Simulation summary

As measured, C (diamond) has a band gap of 5.47 eV (near room temperature). According to B3PW91, 4H-carbon has a computed band gap of 6.67 eV.
At the HSE06@PBE level, Cd3ZnSe4 in Pm (+0.8% uniaxial strain along [100]) shows a computed band gap of 1.47 eV.
According to LAK, Sc<sub>2</sub>Ge<sub>2</sub>S<sub>5</sub> in P-3m1, no. 164 has a computed band gap of 1.33 eV.
At the DFT-PBEsol level, Nb<sub>2</sub>Ru<sub>3</sub>Co<sub>3</sub> in P-4m2, no. 115 (+0.5% uniaxial strain along [100]) shows a computed band gap of 0.00 eV.
At the PBE0@PBE level, Ge<sub>3</sub>SO<sub>6</sub> in Cmcm, no. 63 shows a computed band gap of 4.69 eV.
According to HSE06@PBE, cubic perovskite calcium hafnate in Pm-3m, no. 221 (at 3 GPa) has a computed band gap of 5.61 eV.
At the DFT-PBE level, CrNbN<sub>2</sub> in P-6m2, no. 187 (spins alternating (10-10) planes) shows a computed band gap of 0.00 eV.
At the DFT-PBE level, Pb2SnHfO6 in P4/mmm shows a computed band gap of 2.44 eV.
At the GW (G0W0 from PBE) level, H2SeO3 in P1 shows a computed band gap of 6.75 eV.
At the DFT-PBE level, Hf<sub>2</sub>ZrO<sub>6</sub> in Immm, no. 71 shows a computed band gap of 3.60 eV.
At the DFT-PBEsol level, an ultrathin sheet of ZrSnS<sub>2</sub>Se<sub>2</sub> (+2% biaxial strain in its plane) (remark: doubtful: the gap is so narrow that the bands may be crossed or inverted) shows a computed band gap of 0.05 eV.
At the GW (G0W0 from PBE) level, ordered Ge<sub>0.375</sub>Si<sub>0.625</sub> in Cm, no. 8 shows a computed band gap of 0.99 eV.
At the DFT-HSE06 level, ordered Sn<sub>0.25</sub>Si<sub>0.25</sub>Ge<sub>0.5</sub> in Pm, no. 6 (+4.5% shear strain between [001] and [010]) shows a computed band gap of 0.36 eV.
Experiment gives unstrained NbSe2 (2H, P63/mmc) a band gap of 0 eV (a metal, no gap). At the r2SCAN+rVV10 level, 1T-NbSe2 in P-3m1 (-1.5% biaxial strain in the (0001) plane, other dimensions held) shows a computed band gap of 0.00 eV.
At the mBJ level, ordered Sn<sub>0.75</sub>Ge<sub>0.25</sub>O in C2/m, no. 12 shows a computed band gap of 0.46 eV.
At the DFT-PBEsol level, ZnAl<sub>2</sub>P<sub>2</sub>I<sub>2</sub> in C2, no. 5 shows a computed band gap of 1.00 eV.